According to r²SCAN, Ni on Ga's site in zinc-blende GaAs (space group F-43m) (neutral, 3 unpaired electrons) has a distance of the nickel atom from its nominal lattice position of 0.02 angstrom.